TaTiN₂ (space group I4₁/amd, no. 141), Sn-for-Ta substitution, atomically ordered alloy by DFT (r2SCAN) (remark: not checked against measurements) => defect formation energy of dissolved Sn, chemical potentials fixed by bulk Sn and bulk Ta 4.74 eV
tungsten hemicarbide (space group P-31m, no. 162), Fe-for-C substitution, most favorable crystallographically distinct site by optB86b-vdW on r2SCAN geometries (remark: not checked against measurements) => dissolution energy of Fe with bulk Fe and diamond as reference states 3.34 eV